DFT (PBE) gives HfWCN (P31m) (remark: doubtful: it includes the strain energy of another functional's geometry) an energy of mixing from HfWN2 and HfWC2 in the P-6m2 structure of -79.65 meV/atom. optB86b-vdW predicts that Hf<sub>3</sub>W<sub>3</sub>C<sub>2</sub>N<sub>4</sub> (P321) (remark: doubtful: it includes the strain energy of another functional's geometry) has an energy of mixing from HfWN2 and HfWC2 in the P-6m2 structure of -78.83 meV/atom.